Formula; Symmetry; Method; Result
Cs1 F4 Rb1 Tl2; P2/m; r²SCAN + SOC; "valence spin splitting 0.00 meV; valence spin splitting coefficient α 0.00 eV Å; conduction spin splitting 0.00 meV; conduction spin splitting coefficient α 0.00 eV Å"
C24H24N10O8Zn; P-1; r²SCAN + SOC; "valence spin splitting 0.00 meV; valence spin splitting coefficient α 0.00 eV Å; conduction spin splitting 0.00 meV; conduction spin splitting coefficient α 0.00 eV Å"
monoclinic ZrF4; -; r²SCAN + SOC; "valence spin splitting 0.00 meV; valence spin splitting coefficient α 0.00 eV Å; conduction spin splitting 0.00 meV; conduction spin splitting coefficient α 0.00 eV Å"
Rb2 S4 W1; Pnma; r²SCAN + SOC; "valence spin splitting 0.00 meV; valence spin splitting coefficient α 0.00 eV Å; conduction spin splitting 0.00 meV; conduction spin splitting coefficient α 0.00 eV Å"
Br1 I2 Si1; C2/m; r²SCAN + SOC; "valence spin splitting 0.00 meV; valence spin splitting coefficient α 0.00 eV Å; conduction spin splitting 0.00 meV; conduction spin splitting coefficient α 0.00 eV Å"
Co(NH3)6(SeCN)Cl2; C2/m; r²SCAN + SOC; "valence spin splitting 0.00 meV; valence spin splitting coefficient α 0.00 eV Å; conduction spin splitting 0.00 meV; conduction spin splitting coefficient α 0.00 eV Å"
Hg1 Mg1 S2; Pna2_1; r²SCAN + SOC; "valence spin splitting 0.00 meV; valence spin splitting coefficient α 0.07 eV Å; conduction spin splitting 0.00 meV"
elpasolite Cs2NaScF6; Fm-3m; r²SCAN + SOC; "valence spin splitting 0.00 meV; valence spin splitting coefficient α 0.00 eV Å; conduction split off energy 0.025 eV; conduction spin splitting 0.00 meV; conduction spin splitting coefficient α 0.00 eV Å"
Cs2 Ga6 Ge3 S14; P-3m1; r²SCAN + SOC; "valence spin splitting 0.00 meV; valence spin splitting coefficient α 0.00 eV Å; conduction spin splitting 0.00 meV; conduction spin splitting coefficient α 0.00 eV Å"
Ba1 Cu2 S2; I4_1/amd; r²SCAN + SOC; "valence spin splitting 0.00 meV; valence spin splitting coefficient α 0.00 eV Å; conduction spin splitting 0.00 meV; conduction spin splitting coefficient α 0.00 eV Å"
F7 Rb3 Si1; P4/mbm; r²SCAN + SOC; "valence spin splitting 0.00 meV; valence spin splitting coefficient α 0.00 eV Å; conduction spin splitting 0.00 meV; conduction spin splitting coefficient α 0.00 eV Å"
H4 Mg1 N12 P6; Cmce; r²SCAN + SOC; "valence spin splitting 0.00 meV; valence spin splitting coefficient α 0.00 eV Å; conduction spin splitting 0.00 meV; conduction spin splitting coefficient α 0.00 eV Å"